Computed values

compound  symmetry  system  theory  theoretical bandgap energy [eV]
TaAg8  I4/mmm  at 2 GPa  DFT (r2SCAN)  0.0
NaInCr2O8  C2/m  on the lattice of NaGaCr2O8  hybrid DFT (HSE06)  3.8
GeO (germanous oxide)  Cmce  -  HSE06@PBE  2.7
TaWS5  C2/c  at 3 GPa  DFT (PBEsol)  0.0
Al3GaO4  C2  +1% biaxial strain in the (001) plane  hybrid DFT (HSE06)  3.3
MoCo4Ga3  P4/mmm  -  LDA (VWN)  0.0
PtCo7  P-6m2  -  hybrid DFT (HSE06)  0.0
ordered Mg0.125Zn0.875Te  I-42m  -  PBE0-1/3  3.4
Cu2Ge3  P6_3/mmc  in the Au2Ge3 lattice  DFT (LDA)  0.0
Pb2CN2Cl2  C2/m  -  optB86b-vdW+U+SOC  2.2
NiPd5Si3  I-4m2  uniaxially strained by -1% along [100]  DFT (PBEsol)  0.0
ordered InP0.5As0.5  P-4m2  -  optB88-vdW  0.0